r²SCAN predicts that BiVS2 (space group P6_3/mmc) has a formation energy from the elements of -0.80 eV/atom.
PBEsol gives AcPdBi (space group P6_3mc) a formation energy from the elements of -0.91 eV/atom.
r²SCAN gives BaAu3 (space group P6/mmm) a formation energy from the elements of -0.61 eV/atom.
r²SCAN predicts that TiPtAl (space group P6_3/mmc) has a formation energy from the elements of -0.98 eV/atom.
r²SCAN gives RbBe2F5 (space group P321) a formation energy from the elements of -3.42 eV/atom.
r²SCAN gives BaZn2P2 (space group P-3m1) a formation energy from the elements of -0.80 eV/atom.
Experimentally, Ag2SeO3 (P21/c) has a formation enthalpy of -363.44 kJ/mol (298.15 K, solution calorimetry). r2SCAN+rVV10 gives Ag2SeO3 (space group P31m) a formation energy from the elements of -0.44 eV/atom.
r2SCAN+rVV10 gives Re4Al11 (space group P-1) a formation energy from the elements of -0.35 eV/atom.